DFT-HSE06 predicts that the (11-20) surface of SrCaAg2As2 (P-3m1) (4.5 Å film) has a calculated minimum direct band gap of 0.824 eV.
GAM predicts that orthorhombic perovskite GaO₃Y has a calculated minimum direct band gap of 4.267 eV.